First-principles data

the Si–Si dimer doubly occupied by chlorine (one atom on each side) under an applied strain of +1.5% was studied in r2SCAN ΔSCF with a full core hole, where its left-atom Si 2p core level shift equals 0.76 eV and its Si(2p) core-electron binding energy shift at the right atom equals 0.76 eV.

the F–Si–Si–H surface dimer under −1.6% strain was studied in VASP (PBE, half hole), where its left-atom Si 2p core level shift equals 1.13 eV and its Si(2p) core-electron binding energy shift at the right atom equals 0.24 eV.

Within VASP (PBE, half hole), the −1% strained HO-Si-O-Si(NH)-F surface dimer is found to have a left-atom Si 2p core level shift of 1.80 eV and a Si(2p) core-electron binding energy shift at the right atom of 2.03 eV.

Within VASP (PBE, half hole), a surface with HO–Si(O)(O)–Si–H dimers under +0.5% strain is found to have a left-atom Si 2p core level shift of 2.80 eV and a Si(2p) core-electron binding energy shift at the right atom of 0.43 eV.

Within VASP (PBE, half hole), the +0.5%-strained H2N–Si(NH)–O–Si–F dimer structure is found to have a left-atom Si 2p core level shift of 1.52 eV and a Si(2p) core-electron binding energy shift at the right atom of 2.03 eV.

the H2N–Si(μ-CH2)Si–H dimer unit was studied in r2SCAN ΔSCF with a full core hole, where its left-atom Si 2p core level shift equals 0.84 eV and its Si(2p) core-electron binding energy shift at the right atom equals 0.53 eV.

Within VASP (PBE, half hole), the Si–Si dimer with its dangling bonds capped by –H (left) and –NH2 (right) under an applied strain of −0.5% is found to have a left-atom Si 2p core level shift of 0.29 eV and a Si(2p) core-electron binding energy shift at the right atom of 0.68 eV.

the HO-Si-Si-CH3 dimer structure (ε = +1.5%) was studied in Quantum ESPRESSO (PBE, equivalent core), where its left-atom Si 2p core level shift equals 0.88 eV and its Si(2p) core-electron binding energy shift at the right atom equals 0.22 eV.